Task: estimate the r2SCAN on HSE06 geometries result for a complex of the hydrogen interstitial and the hydrogen interstitial (H_i–H_i) in theta-aluminum oxide (space group C2/m) (q = +1, S = 1/2, approximately C1 symmetry) (remark: this charge is never the stable one).
Answer: integrated spin density summed over all Al sites 0.07 electrons, integrated spin density summed over all H sites 0.55 electrons and integrated spin density summed over all O sites 0.39 electrons

Task: estimate the HSE06 result for a complex of an aluminum monovacancy and sulfur at the nitrogen position (V_Al–S_N) in w-aluminum nitride (q = -1, S = 1/2, approximately C1 symmetry).
Answer: integrated spin density summed over all Al sites 0.02 electrons, integrated spin density summed over all N sites 0.94 electrons and integrated spin density summed over all S sites 0.04 electrons